First-principles data

SiH3(NEt2) adsorbed on bare Mo(110), adsorbed as the whole molecule, 0.89 per square nanometre by vdW-DF2 (remark: at best metastable, as a reacted form is lower in r2SCAN+rVV10) => shortest Si(adsorbate)-Mo(surface) bond length 2.61 angstrom
SiH2I/MoSi2(110) (tetragonal phase, Mo/Si-terminated) by rev-vdW-DF2 (remark: some starts fell apart, so it may be short-lived) => shortest adsorbate-to-substrate Si–Mo bond distance 2.51 angstrom, shortest adsorbate-to-substrate I–Mo bond distance 2.91 angstrom, Si–H bond length in the adsorbate 1.51 angstrom, Si–I bond length in the adsorbate 2.81 angstrom
SiClF2 adsorbate on Mo3Si(110), Si-terminated by rev-vdW-DF2 => shortest adsorbate-to-substrate Si–Mo bond distance 2.49 angstrom, shortest adsorbate-to-substrate Cl–Mo bond distance 2.63 angstrom, F–Si bond length in the adsorbate 1.61 angstrom, Si–Cl bond length in the adsorbate 2.27 angstrom